Calculations on Na2BaPbCl6 (R3) with r2SCAN+rVV10 yield an energy above the convex hull of 64 meV atom⁻¹, an atomisation energy per atom of 3.69 eV/atom, a ρ of 3.55 g/cm3 and a spin-orbit-corrected formation energy per atom of -2.111 eV/atom.
With DFT (r2SCAN), we obtain for SrPdIn2 (Cmcm) an imaginary part of the interband dielectric function at 3 eV of 12 and an imaginary part of the interband dielectric function at 5 eV of 3.7.
With DFT (r2SCAN), we obtain for Ba7In4 (P-6m2) a Drude plasma frequency of 1.15 eV, a r.m.s. Fermi speed of 1.92 ×10⁵ m/s, an interconnect figure of merit ρλ of 76.1 ×10⁻¹⁶ Ω m², a smallest principal plasma frequency of 0.85 eV, a Drude plasma energy (maximum over directions) of 1.59 eV and a ρλ product along the best axis of 41.0 ×10⁻¹⁶ Ω m².
With r2SCAN+rVV10, we obtain for La3HfSb5 (P6_3/mcm) a N(EF) with SOC of 0.31 per eV per atom.
Calculations on RbRa2AtO6 (R-3) with r2SCAN shifted to the HSE06 gap yield an ordinary refractive index at 589 nm of 1.94 and an index of refraction along c at a wavelength of 589 nm of 1.93.
With DFT (r2SCAN), we obtain for MnCu4Ga (Cmmm) a Js of 0.60 T and a spin polarization P at the Fermi energy of 4 %.
Calculations on Y2Fe14Ga3C2 (C2/m) with DFT (r2SCAN) yield a net spin moment of 1.62 Bohr magnetons per atom.
With hybrid DFT (HSE06), we obtain for ZnCoSnO4 (Imma) a calculated VBM–CBM gap of 2.31 eV.